Calculations on Sn_Si-Ga_Si in diamond cubic Si (charge 0, spin 1/2, about C3v symmetry, nucleus: Si with 3 Si at 2.34 to 2.36 Å and 1 Ga at 2.36 Å, 3.94 Å from the atom with the most spin, mean of 3 alike) with r2SCAN on HSE06 geometries (remark: probably depends on the cell's size) yield a net unpaired spin inside the atomic Voronoi polyhedron of 0.021 electrons.